We ran r²SCAN+rVV10 on HI/W(110), clean surface (coverage 0.88 per nm², intact) (remark: at best metastable, as a reacted form is lower in r2SCAN+rVV10) and found that its shortest bond from adsorbate I to surface W is 2.81 Å and its largest change in I-H bond length on adsorption is 0.094 Å.